DFT results

Ba₃FeRu₂O₉ (barium iron ruthenium oxide) [P6₃mc] was studied in r²SCAN+U, where its density of states at the Fermi level equals 0.17 per eV per atom.
the Ta-V-Rh compound TaVRh₂ [P4/mmm] was studied in r²SCAN, where its maximum ρλ over the transport axes equals 12.9 ×10⁻¹⁶ Ω m².
Within r²SCAN+rVV10, Cl3 I4 Nb3 S1 [P3m1] is found to have an average Bader volume of Nb of 14.1 Å3, an average Bader volume of S of 26.2 Å3, an average Bader volume of I of 38.1 Å3 and an average Bader volume of Cl of 28.0 Å3.
the Ca-Pt-Ga compound CaPt₂Ga [R-3m] was studied in r²SCAN, where its Re ε_r at 633 nm wavelength equals -4.8 and its imaginary part of the dielectric function at 633 nm equals 14.